Within HISS, a Se vacancy with added NH near the interface of amorphous HfO2 on monolayer WSe2 (1.6 Å from interface 1, on the WSe2 monolayer side) (remark: one site in one model; the passivant doesn't stay bonded at the defect; not checked against measurements) is found to have an E_b (positive if bound) relative to an isolated NH radical at fixed charge -2 of 5.52 eV and a binding energy (positive if bound) relative to a free NH radical (Fermi level at the CBM of monolayer WSe2) of 5.52 eV.

Br trapped at a vacancy of Ti in TiAl3 (space group I4/mmm) (Br next to 3 Ti and 9 Al, one Al atom moved from its own site to a site of Ti, including the vacancy's formation, Br taken from HBr with release of H2, removed Ti referred to the pure element) was studied in r2SCAN meta-GGA (remark: not checked against measurements), where its heat of solution without zero-point correction equals 4.38 eV and its solution energy E_sol including zero-point energy equals 4.38 eV.

Within r²SCAN+rVV10, initially clean Rh(100) after adsorption of 7.0 I atoms per nm² (simulation cell with a 1.15 nm² cross-section parallel to the surface) (remark: from a provisional projection; its electronic state is in doubt; r2SCAN+rVV10's magnetism here may be an artefact) is found to have an initial-state average ICOHP of the back bonds to Rh left unbroken, for surface Rh that gains 2 added I neighbours of -1.33 eV and a mean ICOHP per intact Rh–Rh back bond in the modified surface, surface Rh carrying 2 added I of -1.22 eV.

Within TASK, an O vacancy with added Cl near the interface of monoclinic HfO2(001) on amorphous SiO2 (0.2 Å into the monoclinic HfO2 from interface 1) (remark: one site in one model; shallow levels aren't counted; the defect moves or rebonds away from this site; includes a wider rearrangement of the stack; its depth differs with its charge) is found to have a lowest-formation-energy charge state at the VBM of monoclinic HfO2 of 1 e and a lowest-formation-energy charge state for E_F at the conduction band edge of m-HfO2 of -1 e.

Within PBEsol on rescaled r²SCAN geometries, a free-standing 0.65 nm thick (0001) film of Os (space group P63/mmc) (3 atomic layers, with 7.7 F atoms/nm² adsorbed in an ordered layer on the top face, 300 K, current along [11-20]) (remark: not checked against measurements) is found to have a ballistic conductance per unit width of 8.65 G₀/nm, an area-specific ballistic conductance G_bal/A of 1.04 ×10¹⁵ S/m², a ballistic conductance per area normalized to the bulk value of 0.874, a fraction of bulk conductivity at the same constant scattering time of 0.753 and a ballistic conductance relative to the clean film along the same crystal direction of 0.689.

Within r2SCAN meta-GGA, an O atom (bonded to 3 In and 1 Ga; 2.63 Å from the defect) at an O vacancy (charge 0; the missing O was bonded to 2 In, 1 Ga and 1 Zn; nearest metals Zn at 1.7 Å, Ga at 1.7 Å, In at 2.4 Å, In at 2.4 Å and Ga at 3.3 Å) in amorphous mixed oxide of indium, gallium and zinc in the atomic proportions 4:1:1 (remark: such values missed their lab check; a learned potential made the glass) is found to have a C_Q (e²qQ/h) of ¹⁷O of 2.48 MHz and an electric field gradient asymmetry parameter of 0.76.

Within RPBE, scandium as an impurity at the Σ = 11 (332) symmetrical tilt boundary about [1-10] in b.c.c. molybdenum (GB solute coverage = 1.07 atoms nm⁻²) (remark: the same calculation in r2SCAN missed its lab check) is found to have a segregation energy at the most stable site, relative to the most stable site in bulk Mo (negative = bound) of -0.52 eV.

A Ga atom (bonded to 5 O; 2.47 Å from the defect) at interstitial H (charge +1; as a hydroxyl; nearest metals Ga at 2.4 Å, Ga at 2.5 Å, In at 2.6 Å, In at 2.6 Å and In at 2.7 Å) in indium gallium oxide (amorphous, 1 In per 1 Ga) was studied in LAK on r²SCAN geometries (remark: such values missed their lab check; a learned potential made the glass), where its ⁷¹Ga C_Q equals -22.2 MHz.

The (Si_Ga–Li_Ga) defect complex in β-Ga2O3 (space group No. 12) (charge 0, spin 1/2, on the Ga site with 4 O at a mean 1.84 Å and the Ga site with 4 O at a mean 1.84 Å, about C1 symmetry, nucleus: O with 2 Ga at 1.89 to 2.01 Å and 1 Li at 1.99 Å, with the most spin) was studied in r²SCAN on HSE06 geometries (remark: in a test radical the isotropic part was over 25% off the all-electron value), where its isotropic hyperfine interaction with the oxygen-17 nucleus equals -98.9 MHz and its anisotropic ¹⁷O hyperfine coupling constant b (A∥ = a + 2b) equals -115 MHz.

Within HSE06-D3(BJ)//r²SCAN+rVV10, the reaction O-H* + O-Al(acac)2* → (O)2Al(acac)* + Hacac (later ligand exchange; following O-H* + Al(acac)3 → O-Al(acac)2* + Hacac; the grafted Al is bonded to one O of the surface) on amorphous SiO2 surface with 4.1 OH groups per square nanometer (calculated in a cell of 1.45 square nanometers) (remark: not checked against measurements; may be largely strain; one patch of a glass that a learned potential made) is found to have an E(separated products) − E(initial state) of 1.85 eV, a surface reaction energy before desorption of the gaseous product of 1.13 eV and a desorption energy of the gaseous byproduct of 0.72 eV.

NbAl3 (space group I4/mmm) (D022 structure, under a constant hydrostatic pressure of 8 GPa, in tension along [001], other stresses relaxed, stress and strain counted from the hydrostatic state) was studied in r2SCAN meta-GGA (remark: past the first instability in r2SCAN), where its ΔV/V_0 at 20% tensile strain equals 15.7 %, its ΔV/V_0 at 22.5% tensile strain equals 17.7 %, its ΔV/V_0 at 25% tensile strain equals 19.8 %, its ΔV/V_0 at 27.5% tensile strain equals 21.8 %, its ΔV/V_0 at 30% tensile strain equals 23.8 % and its ΔV/V_0 at 32.5% tensile strain equals 25.9 %.

Randomly placed Sb atoms on Si sites in NiSi (space group Pnma) (12.0 per 100 lattice sites, or 24% of the Si sites) was studied in DFT (PBEsol) (remark: a cell changed shape, which a film might not allow), where its N(E_F) equals 0.38 states/(eV atom).

Within r2SCAN meta-GGA, the (100) facet of CdTe (space group No. 216) (19.7 Å thick slab, stepped cut, 6.55 × 6.55 Å surface cell, topmost Cd atom) (remark: the clean faces are a reconstruction, which may need heat to form; may depend on the slab's thickness) is found to have a partial charge from Bader analysis of 0.48 e and a nearest Cd–Te separation of 2.636 Å.

Fe_i in LiNbO3-type TaLiO3 (chemical potentials referenced to the elemental phases) was studied in HSE06 hybrid DFT (remark: a lower state may be missing; a hybrid suits this metal reservoir poorly; not checked against measurements), where its defect formation energy ΔH_D,q (q = 0, E_F = E_V) equals 3.69 eV.

An In atom (bonded to 5 O; 3.46 Å from the defect) at interstitial H (charge -1; as H on metal; nearest metals Zn at 1.7 Å, Zn at 1.8 Å, Zn at 2.4 Å, Zn at 3.0 Å and Zn at 3.3 Å) in indium zinc oxide (amorphous, 1 In per 3 Zn) was studied in r2SCAN meta-GGA (remark: not checked against measurements; a learned potential made the glass; it may ionize in a larger cell; usually not the lowest form at this charge; without the cell's charged background, about 0.2 eV higher per unit of positive charge; with the core hole its sign may differ), where its initial-state In 1s core-level binding energy shift relative to the In average in the defect-free film equals 0.03 eV and its change in the atom's initial-state In 1s binding energy on introducing the defect equals 0.05 eV.

Within TASK on r²SCAN geometries, GaN (P63mc) with Hf on 6.25% of the Ga sites (2.7×10²¹ cm⁻³) (periodic array of neutral dopants, at the undoped r2SCAN lattice, no spin-orbit coupling) (remark: not checked against measurements) is found to have a Fermi energy measured from the bottom of the conduction band for rigid filling of the undoped host bands with as many electrons of 1.897 eV and a rigid-band DOS at E_F of the host at the same n-type carrier concentration of 3.5e+21 per eV per cm³.

Within LAK on r²SCAN geometries, an O atom (bonded to 4 Zn; 3.84 Å from the defect) at interstitial H (charge +1; as a hydroxyl; nearest metals Zn at 2.3 Å, Zn at 2.5 Å, Zn at 2.5 Å, Zn at 2.6 Å and Zn at 2.7 Å) in gallium zinc oxide (amorphous, 1 Ga per 5 Zn) (remark: such values missed their lab check; a learned potential made the glass) is found to have a C_Q (e²qQ/h) of ¹⁷O of -1.82 MHz.

Within PBE0-D3(BJ)/SMD//B3LYP-D4, Si–O scission by HF(aq) in Si(OH)3-OPO(OH)2 (PSG cluster model) (3 added explicit waters, c(etchant) = 1 mol/L, along the associative path) (remark: this method missed its lab check) is found to have a ΔG of the adduct intermediate with respect to the separate reactants at 25 °C of -24.8 kJ mol⁻¹.

Within RPBE on rescaled r²SCAN geometries, diffusion of interstitial O in Re (space group No. 194) (remark: the same calculation in r2SCAN missed its lab check on diffusivities; reaching this path from the most stable site may cost more) is found to have an activation energy for migration along [001] neglecting zero-point energy of 1.07 eV and an energy barrier for [001] diffusion with zero-point vibrational energy from r2SCAN of 1.03 eV.

Within HSE06 (relaxed in HSE06), V_O in a-In-Sb-O (In:Sb = 5:1) (remark: a learned potential made the glass; not checked against measurements) is found to have a σ(E_m,min) over sites, single vacancy hop, q = +2 of 0.23 eV.

Within HSE06 hybrid DFT, Fe_Hf in baddeleyite-type HfO2 (remark: this charge state isn't settled) is found to have a shortest Fe–O bond length, q = +4 of 1.77 Å, a displacement of Fe from the lattice site in charge state +4 of 0.49 Å, a shortest Fe–O bond length, q = +2 of 1.78 Å, a displacement of Fe from the lattice site in charge state +2 of 0.44 Å, a shortest Fe–O bond length, q = -1 of 1.95 Å and a displacement of Fe from the lattice site in charge state -1 of 0.13 Å.

Diffusion of interstitial P in ZrSi2 (space group No. 63) (at the rate-limiting saddle point for three-dimensional migration, P adjacent to 2 Si and 3 Zr, while at equilibrium P replaces one Si and pushes it off its site) was studied in r2SCAN meta-GGA (remark: rough, from a coarse k-mesh), where its V_rel equals 27.8 Å^3.

Within HSE06 hybrid DFT, the (V_N–Si_Al) defect complex in AlN (spin magnetic moments of 0 and 1 μB in charge states -2 and -3, respectively) (remark: one charge is never the lowest (negative U)) is found to have a ΔQ in the one-dimensional configuration coordinate diagram (-2/-3) of 3.84 amu^½ Å and a largest atomic displacement between the -2 and -3 charge states of 0.71 Å.

the gas-phase protolysis Cu(dmap)2 + HI → Cu(dmap)I + Hdmap (Hdmap: 1-dimethylamino-2-propanol, dmap: 1-dimethylamino-2-propoxide) was studied in ωB97M-V//ωB97X-D3(BJ) (remark: this method missed its lab check on transition metals' reaction enthalpies), where its enthalpy change of the reaction at 298 K equals -28.5 kJ mol⁻¹, its Δ_rG(100 °C, 1 bar) equals -53.7 kJ mol⁻¹, its Δ_rG(200 °C, 1 bar) equals -60.3 kJ mol⁻¹, its Δ_rG(300 °C, 1 bar) equals -66.7 kJ mol⁻¹ and its Δ_rG(400 °C, 1 bar) equals -72.9 kJ mol⁻¹.

a P-site vacancy close to the Al2O3/InP(001) interface (In-terminated substrate) (7.9 Å into the InP from interface 2, the lower cation-terminated (001) face of InP against Al2O3, at a site bonded to 4 In) was studied in HSE06 hybrid DFT (remark: one site in one model), where its net spin polarization N↑ − N↓ in charge state 0 equals 1 μ_B, its minimum In–In distance across the vacancy (q = 0) equals 3.18 Å and its Hirshfeld spin on the main spin-bearing atom, In, q = 0 equals 0.33 μ_B.

Within harmonic transition-state theory on r²SCAN+rVV10//rev-vdW-DF2, the reaction CH3CH2OH* → CH2CH2OH* + H* on Ru(0001) precovered with 11.8 F per nm² (1.02 nm² cell) (remark: the same calculation in rev-vdW-DF2 missed its lab check on clean surfaces' barriers; the barrier may be too high, as the path starts above the reactants' lowest state; any barrier to entering the layer is left out) is found to have a base-10 logarithm of the reaction probability per incident gas molecule at 300 °C, if not blocked by the layer of -4.5.

Within HSE06 hybrid DFT, interstitial O near the interface of amorphous SiO2 on amorphous InGaZnO4 (3.7 Å into the amorphous InGaZnO4 from interface 1, bonded to 1 O at charge +2, bonded to 2 Ga + 1 In at charge -2) (remark: one site in one model; its depth differs with its charge; this method missed its lab check) is found to have an isotropic 17O hyperfine parameter at the most spin-polarized atom in charge state -1 of -55.6 MHz.

Within transition-state theory with Eckart tunneling on CCSD(T)//ωB97X-D3(BJ), the gas-phase reaction H2O + SiCl(OSiH3)3 → HCl + Si(OH)(OSiH3)3 (second reactant: a molecular model of a chloride; surface modeled: silica) (remark: not checked against measurements) is found to have a log10 of the high-pressure-limit rate constant (cm³ molecule⁻¹ s⁻¹) at 100 °C of -26.2, a log10 of the high-pressure-limit rate constant (cm³ molecule⁻¹ s⁻¹) at 200 °C of -23.6, a log10 of the high-pressure-limit rate constant (cm³ molecule⁻¹ s⁻¹) at 300 °C of -21.9 and a log10 of the high-pressure-limit rate constant (cm³ molecule⁻¹ s⁻¹) at 400 °C of -20.7.

Within r²SCAN on HSE06 geometries, Y_Zr in monoclinic ZrO2 (charge +1, spin 1, about C1 symmetry, nucleus: O with 3 Zr at 2.09 to 2.40 Å and 1 O at 2.26 Å, 2.68 Å from the atom with the most spin) (remark: a lower, rearranged state exists; in a test radical the isotropic part was over 25% off the all-electron value) is found to have an isotropic hyperfine interaction with the oxygen-17 nucleus of -45.4 MHz and an anisotropic ¹⁷O hyperfine coupling constant b (A∥ = a + 2b) of -32.7 MHz.

Within r²SCAN with HSE06 band edges, Co_Al in YAG (Al5Y3O12) (space group No. 230) (at the 16a Wyckoff position with 6 O nearest neighbours, average distance 1.92 Å) (remark: a further charge may be stable; this method missed its lab check) is found to have an upper limit of the stable charge-state range of 1 e.

A C atom (in C2H6AlCl; bonded to 3 H and Al; one of 2 alike) of reacted AlMe2Cl (turned into C2H6AlClF (with F from the slab, on Si)) on (111) face of silicon whose topmost atoms each carry a single fluorine atom (surface coverage 0.87 nm⁻²) was studied in r²SCAN on r²SCAN+rVV10 geometries (remark: an idealized termination; other products may be lower), where its Bader effective charge of carbon in the ground state equals -0.72 e, its Bader charge on core-ionised C, counting the hole's positive charge equals -1.36 e and its increase in the adsorbate's Bader electron population with the core hole (an overestimate of the charge transfer) equals 0.10.

Within RPBE//r²SCAN+rVV10, the etch step (*Ge)(*GeH)2GeH + CF2(g) → (*Ge)(*GeH)GeH-CF2-*GeH (CF2 inserting into the Ge-Ge chain bond) on H-covered Ge(110) with one adatom bound to each topmost Ge (computational cell spanning 1.36 nm² in the surface plane) (remark: r2SCAN+rVV10 missed its lab check on barriers; a barrierless path may exist) is found to have a forward barrier from the adsorbed state of 0.78 eV, a transition-state energy minus the sum of the isolated reactant energies of 0.85 eV, an energy barrier for the reverse reaction of 1.36 eV and an effective barrier (largest energy rise from an earlier to a later state along the pathway) of 0.85 eV.